Sc$_{3}$S$_{2}$ in R$\bar{3}$m, -1.2% uniaxial strain along [0001] by GGA-PBEsol -> phonon-limited in-plane resistivity ρ$_{ab}$ at room temperature 111.8 μΩ cm, phonon contribution to the c-axis resistivity at room temperature 69.26 μΩ cm, e-ph coupling constant 0.402, electron mean free path λ (300 K) 2.503 nm